We ran r2SCAN on r2SCAN+rVV10 geometries on a surface Hf atom (bonded to 6 O, and to O of the adsorbate; 1.6 Å below the adsorbate-free surface's top heavy atom) beside intact adsorbed RuCpEt(CO)2 on hydroxylated monoclinic HfO2(-111), with 2.3 terminal OH and 2.3 bridging OH per nm² (coverage 0.76 per nm²) and found that its ground-state QTAIM charge of Hf is 2.67 e and its atoms-in-molecules (AIM) charge on Hf with the core vacancy present and its charge counted is 2.81 e.